formula	symmetry	case	functional	remark	result
Nb6AlGa	Pm-3	-	PET-OMat-S (machine-learned potential)	-	volume 17.6 Å³/atom
InGa3Sb2As2	#6	-	PBE0	doubtful: it includes the strain energy of another functional's geometry	enthalpy of mixing ΔH_mix from the Pm end members InGa3Sb4 and InGa3As4 31.24 meV atom⁻¹
CuCd2InS4	#121	-	rev-vdW-DF2	-	E_f -0.66 eV atom⁻¹
La3Al2	#71	on the lattice of La3In2	HSE06	without LO-TO splitting	ω_max(Γ) 256 cm^-1
MgInAlTe4	I-4	+1% uniaxial strain along [100]	r2SCAN	-	static εr 9.4
CdZn2Se3	#44	-	r2SCAN	-	computed energy gap 1.46 eV
Cs4ZnSb2	#166	-	PET-MAD-S 1.6 (machine-learned potential)	-	E_f -0.60 eV atom⁻¹
Ag2CdSnSe3S	#6	-	PET-OMAD-S (machine-learned potential)	-	E_f -0.24 eV atom⁻¹
Hg3In3AsP2Se3	#8	-	r2SCAN+rVV10	doubtful: it includes the strain energy of another functional's geometry	enthalpy of mixing ΔH_mix from the R3m end members HgInAsSe and HgInPSe 0.240 meV atom⁻¹
InZn2	#139	-	r2SCAN	doubtful	average band velocity magnitude at EF 15.48 10⁵ m/s
Rb2K2Sr3CaAs4	#42	-	optB88-vdW	-	E_f -0.89 eV atom⁻¹
Al2Sn2Se3S	#42	-	r2SCAN	-	volume 25.8 Å³/atom
La6Zn4AlSi	I4/mmm	-	SevenNet-l3i5 (machine-learned potential)	-	volume 26.5 Å³/atom
Ta2Ti2GeSi	#99	-	HISS+SOC	-	DOS within ~0.2 eV of EF 0.344 states/eV per atom
ZrNiCu	I4mm	-	PBEsol	-	lowest ω_opt(Γ) (< 0 if imaginary) 162.0 cm^-1
Cs2Se	Fm-3m	on the lattice of Cs2S	AM05	-	computed energy gap 2.11 eV